At the PBEsol level, an Y atom occupying a Zr lattice site (Y_{Zr}) in tetragonal GaPtZr₄ (I422) (substituted fraction x = 1/16) shows a D(E) averaged from about 0.4 eV below to about 0.4 eV above EF of 1.094 states/eV per atom.